Within ωB97X-D3(BJ), the product complex of the vapor-phase ligand redistribution Rh(CH2CHCH2)3 + BH3 → RhH(CH2CHCH2)2 + BH2CH2CHCH2 (S = 0) is found to have a B-C distance (bond that the reaction forms) of 1.61 Å and a B-C Mayer bond order (bond that the reaction forms) of 1.03. the product complex of the vapor-phase ligand redistribution Pt(CH3)2(CO)2 + BH3 → PtH(CH3)(CO)2 + BH2CH3 (S = 0) was studied in ωB97X-D3(BJ), where its B-C distance (bond that the reaction forms) equals 1.60 Å and its B-C Mayer bond order (bond that the reaction forms) equals 1.15. Within ωB97X-D3(BJ), gaseous BMe2(NSi2H6)⁻ (doublet, anion of: (disilylamino)dimethylborane) (remark: the ion is at best metastable) is found to have a B-C distance (center to ligand) of 1.611 Å, a B-N distance of 1.553 Å, a C-B-C angle of 118 degrees, a smallest C-B-N angle of 115 degrees and a largest C-B-N angle of 116 degrees. gaseous B(iPr)Cl2⁻ (doublet, anion of: dichloro(isopropyl)borane) was studied in ωB97X-D3(BJ), where its B-C distance (center to ligand) equals 1.610 Å, its B-Cl distance (center to ligand) equals 1.874 Å, its smallest C-B-Cl angle equals 113 degrees, its largest C-B-Cl angle equals 114 degrees and its Cl-B-Cl angle equals 111 degrees. gaseous BMe2(OAc) was studied in PBE0-D3(BJ), where its B-C distance (centre to ligand) equals 1.576 Å, its B-O distance (centre to ligand) equals 1.615 Å, its intrinsic atomic orbital charge on the central B equals 0.48 e and its Bader charge on the central B equals 2.10 e. Within ωB97X-D3(BJ), the reactant-side complex (gas-phase ligand exchange, SiCl(CH3)3 + BH3 → SiHCl(CH3)2 + BH2CH3) (S = 0) is found to have a B-C distance (bond that the reaction forms) of 3.54 Å and a B-C Mayer bond order (bond that the reaction forms) of 0.00. Within ωB97X-D3(BJ), the transition state of the gas-phase ligand exchange B(CH3)3 + Zn(C2H5)2 → B(CH2CH3)(CH3)2 + Zn(C2H5)(CH3) (singlet path, step 1 of 2) is found to have a B-C distance (bond that the reaction breaks) of 1.63 Å, a B-C Mayer bond order (bond that the reaction breaks) of 1.13, a Zn-C distance (bond that the reaction breaks) of 2.03 Å, a Zn-C Mayer bond order (bond that the reaction breaks) of 0.75, a B-C distance (bond that the reaction forms) of 2.23 Å and a B-C Mayer bond order (bond that the reaction forms) of 0.32. gaseous BMe⁺ (doublet, cation of: methylboron) was studied in ωB97X-D3(BJ), where its B-C distance equals 1.483 Å.